Within a collision-limit estimate on r2SCAN-D4//PBE0-D3(BJ) with Lindemann falloff, the gas-phase reaction SiBr3N(CH3)2 → SiBr3NCH3 + CH3 (remark: not checked against measurements) is found to have an upper-limit log10 k (k in s⁻¹) at 300 °C with 100 Pa of N2 as bath gas of -9.7.
the gas-phase reaction CO → C + O was studied in a collision-limit estimate on ωB97M(2)//PBE0-D3(BJ) with Lindemann falloff (remark: not checked against measurements), where its upper-limit log10 k (k in s⁻¹) at 300 °C with 100 Pa of N2 as bath gas equals -90.6.
the gas-phase reaction Al(N(CH3)2)2Br → Al(N(CH3)2)(CH3N)Br + CH3 was studied in a collision-limit estimate on ωB97M(2)//PBE0-D3(BJ) with Lindemann falloff (remark: not checked against measurements), where its upper-limit log10 k (k in s⁻¹) at 300 °C with 100 Pa of N2 as bath gas equals -13.9.
Within a collision-limit estimate on ωB97M(2)//PBE0-D3(BJ) with Lindemann falloff, the gas-phase reaction WO2Br → WOBr + O (remark: not checked against measurements) is found to have an upper-limit log10 k (k in s⁻¹) at 300 °C with 100 Pa of N2 as bath gas of -48.6.
Within a collision-limit estimate on r2SCAN-D4//PBE0-D3(BJ) with Lindemann falloff, the gas-phase reaction Al(CH3CH(CH3)O)(N(CH3)2)2 → Al(N(CH3)2)2 + CH3CH(CH3)O (remark: not checked against measurements) is found to have an upper-limit log10 k (k in s⁻¹) at 300 °C with 100 Pa of N2 as bath gas of -21.5.
the gas-phase reaction Al(CH3O)Cl2 → Al(CH3O)Cl + Cl was studied in a collision-limit estimate on r2SCAN-D4//PBE0-D3(BJ) with Lindemann falloff (remark: not checked against measurements), where its upper-limit log10 k (k in s⁻¹) at 300 °C with 100 Pa of N2 as bath gas equals -26.9.
the gas-phase reaction Al(C2H5)2(MeCp) → Al(C2H5)(MeCp)(CH2) + CH3 was studied in a collision-limit estimate on ωB97M-V//PBE0-D3(BJ) with Lindemann falloff (remark: not checked against measurements), where its upper-limit log10 k (k in s⁻¹) at 300 °C with 100 Pa of N2 as bath gas equals -12.4.
Within a collision-limit estimate on r2SCAN-D4//PBE0-D3(BJ) with Lindemann falloff, the gas-phase reaction NbI5 → NbI4 + I (remark: not checked against measurements) is found to have an upper-limit log10 k (k in s⁻¹) at 300 °C with 100 Pa of N2 as bath gas of 2.3.
the gas-phase reaction N2H4 → NH2NH + H was studied in a collision-limit estimate on ωB97M(2)//PBE0-D3(BJ) with Lindemann falloff (remark: not checked against measurements), where its upper-limit log10 k (k in s⁻¹) at 300 °C with 100 Pa of N2 as bath gas equals -17.0.
Within a collision-limit estimate on r2SCAN-D4//PBE0-D3(BJ) with Lindemann falloff, the gas-phase reaction Ta(CH3O)5 → Ta(CH3O)4 + CH3O (remark: not checked against measurements) is found to have an upper-limit log10 k (k in s⁻¹) at 300 °C with 100 Pa of N2 as bath gas of -17.7.
the gas-phase reaction SiHBr3 → SiHBr2 + Br was studied in a collision-limit estimate on ωB97M(2)//PBE0-D3(BJ) with Lindemann falloff (remark: not checked against measurements), where its upper-limit log10 k (k in s⁻¹) at 300 °C with 100 Pa of N2 as bath gas equals -19.1.
Within a collision-limit estimate on PBE0-D3(BJ) with Lindemann falloff, the gas-phase reaction Si(CH3)3(OH) → Si(CH3)2(OH) + CH3 (remark: not checked against measurements) is found to have an upper-limit log10 k (k in s⁻¹) at 300 °C with 100 Pa of N2 as bath gas of -15.5.
Within a collision-limit estimate on ωB97M(2)//PBE0-D3(BJ) with Lindemann falloff, the gas-phase reaction AlH2(EtCp) → AlH2(cyclo[C(CH2)CHCHCHCH]) + CH3 (remark: not checked against measurements) is found to have an upper-limit log10 k (k in s⁻¹) at 300 °C with 100 Pa of N2 as bath gas of -11.3.
Within a collision-limit estimate on ωB97M-V//PBE0-D3(BJ) with Lindemann falloff, the gas-phase reaction CH3N(CH3)CH2CHNCH3 → CH3NCHCH2 + N(CH3)2 (remark: not checked against measurements) is found to have an upper-limit log10 k (k in s⁻¹) at 300 °C with 100 Pa of N2 as bath gas of -5.3.
the gas-phase reaction AlH2(Me-amd) → AlH2 + Me-amd (Me-amd: N,N'-dimethylacetamidinate) was studied in a collision-limit estimate on ωB97M(2)//PBE0-D3(BJ) with Lindemann falloff (remark: not checked against measurements), where its upper-limit log10 k (k in s⁻¹) at 300 °C with 100 Pa of N2 as bath gas equals -27.2.
Within a collision-limit estimate on ωB97M-V//PBE0-D3(BJ) with Lindemann falloff, the gas-phase reaction Al(C2H5)F2 → AlF2 + C2H5 (remark: not checked against measurements) is found to have an upper-limit log10 k (k in s⁻¹) at 300 °C with 100 Pa of N2 as bath gas of -11.8.